Simulation summary

Compound  Space group  System  Functional  Conduction-band effective mass [mₑ]
Al4As2In3P5  Cm, No. 8  +1.2% [001]/[010] shear strain  PBE  0.11
Cd3Se4Zn  P3m1, No. 156  uniaxial [11-20] strain of +3%  PBEsol  0.06